Computed values

Calculations on YInP$_{2}$O$_{8}$ (I-4m2, no. 119) with r²SCAN yield a density of 4.738 g/cm³, a mean distance to the nearest neighbour of 1.661 Å, a lattice constant a of 6.806 Å, a lattice constant c of 5.957 Å, a mean distance from Y to its 8 nearest neighbours of 2.313 Å and a mean distance from In to its 8 nearest neighbours of 2.293 Å. Calculations on TiCu$_{3}$ (P4/mmm, no. 123) with r²SCAN yield a density of 7.753 g/cm³, a mean distance to the nearest neighbour of 2.545 Å, a lattice constant a of 2.688 Å, a lattice constant c of 7.071 Å and a mean distance from the Ti site to its 12 nearest neighbours of 2.695 Å.